Calculated properties

1T-PtSe2 (P-3m1) / optB88-vdW / density of states N(E) averaged over approximately E_F ± 0.4 eV 0.248 states/eV per atom
YTiSi (P4/nmm), neutral interstitial H atom (H_i), 24-atom supercell / r2SCAN meta-GGA / density of states N(E) averaged over approximately E_F ± 0.4 eV 0.595 states/eV per atom / spin polarisation of the electronic states near the Fermi level -9.40 % / highest spin moment of any atom 0.732 Bohr magnetons
ZrTi2PtSi4 (Pm) / DFT (PBEsol) / density of states N(E) averaged over approximately E_F ± 0.4 eV 0.584 states/eV per atom
Y2C2IBr, Cl-on-Br substitution (ClBr) in a sheet, 1 out of 4 / r2SCAN meta-GGA / density of states N(E) averaged over approximately E_F ± 0.4 eV 0.248 states/eV per atom
LiTi2O4 (I41/amd) / DFT (PBE) / density of states N(E) averaged over approximately E_F ± 0.4 eV 0.359 states/eV per atom
LaSbTe (P4/nmm) / optB88-vdW (remark: doubtful) / density of states N(E) averaged over approximately E_F ± 0.4 eV 0.226 states/eV per atom
Ca2SnGe2 (P4/mbm), Sb-on-Ge substitution (SbGe), Sb doping level: 12.5% / DFT (PBEsol) / density of states N(E) averaged over approximately E_F ± 0.4 eV 0.357 states/eV per atom
NbSn2S3Se3 (P3m1) / DFT (PBEsol) / density of states N(E) averaged over approximately E_F ± 0.4 eV 0.237 states/eV per atom